With DD-RSH-CAM, we obtain for La on Ga's site in GaAl7N8 (Cm) (an ordered alloy) a distance between La and its nearest neighbor N in the +2 charge state of 2.21 angstrom, an off-center displacement of La (charge state +2) of 0.12 angstrom, a distance between La and its nearest neighbor N in the +1 charge state of 2.23 angstrom, an off-center displacement of La (charge state +1) of 0.15 angstrom, a distance between La and its nearest neighbor N in the 0 charge state of 2.25 angstrom and an off-center displacement of La (charge state 0) of 0.01 angstrom.